Within PBEsol, RhPdZn2 [P4/mmm, #123] (remark: doubtful) is found to have an average electron speed at the Fermi level of 7.645 10⁵ m/s.
ZrZnSb2 [Amm2, #38] (on the lattice of ZrAlSb2) was studied in SCAN (remark: doubtful), where its average electron speed at the Fermi level equals 5.310 10⁵ m/s.
Within PBEsol, CsAs [Cmcm, #63] (remark: doubtful: the k-mesh, or the interpolation on it, may be too coarse) is found to have an average electron speed at the Fermi level of 3.854 10⁵ m/s.
RbSi [P3m1] was studied in HSE06+D3(BJ) (remark: doubtful), where its average electron speed at the Fermi level equals 4.684 10⁵ m/s.
Within WC, TiPtNiZn [I-4m2] (-1.5% uniaxial strain along [100]) is found to have an average electron speed at the Fermi level of 1.594 10⁵ m/s.
SrPtBi2 [Cmmm, #65] was studied in PBEsol (remark: doubtful), where its average electron speed at the Fermi level equals 4.906 10⁵ m/s.
Sc2ZrMg [Pmmm, #47] was studied in r²SCAN, where its average electron speed at the Fermi level equals 2.077 10⁵ m/s, its direction-averaged Drude plasma frequency equals 3.442 eV and its ⟨ρλ⟩ (orientational average) equals 11.10 10⁻¹⁶ Ω m².
Within PBEsol, TiTaWRh [F-43m, #216] is found to have an average electron speed at the Fermi level of 3.849 10⁵ m/s, a direction-averaged Drude plasma frequency of 3.425 eV and a ⟨ρλ⟩ (orientational average) of 19.87 10⁻¹⁶ Ω m².
Within HSE06, PdCuSb2 [P-3m1, #164] (remark: doubtful) is found to have an average electron speed at the Fermi level of 8.636 10⁵ m/s.
Within HSE06, CuSn2Sb [R3m] (remark: doubtful) is found to have an average electron speed at the Fermi level of 10.06 10⁵ m/s.
InGaNBi [P3m1, #156] was studied in HSE06 (remark: doubtful), where its average electron speed at the Fermi level equals 10.40 10⁵ m/s.
Within LDA, CaLuGaSi [Amm2, #38] (on the lattice of CaLaGaSi) (remark: doubtful) is found to have an average electron speed at the Fermi level of 2.947 10⁵ m/s.
Y2PdAg [P4/mmm] (+2% biaxial strain in the (110) plane, other dimensions held) was studied in optB88-vdW (remark: doubtful), where its average electron speed at the Fermi level equals 4.553 10⁵ m/s and its E_strained − E_unstrained equals 9.311 meV/atom.
Within HSE06, InAl3 [Cmmm, #65] (remark: doubtful) is found to have an average electron speed at the Fermi level of 12.56 10⁵ m/s.
Within optB88-vdW, Ba2SrNa [Cmm2, #35] (on the lattice of Ba2SrCa) (remark: doubtful) is found to have an average electron speed at the Fermi level of 2.811 10⁵ m/s.
Within BEEF-vdW, CaMgLaAg [P4mm, #99] (remark: doubtful) is found to have an average electron speed at the Fermi level of 2.940 10⁵ m/s.